First-principles data

| Formula | Space group | Method | Remark | ΔE$_{mix}$ vs. P4/nmm CoAlGe and P4/nmm CoAlSi [meV per atom] |
|---|---|---|---|---|
| Co2Al2SiGe | Imma | PBEsol+SOC | doubtful: it includes the strain energy of another functional's geometry | 5.007 |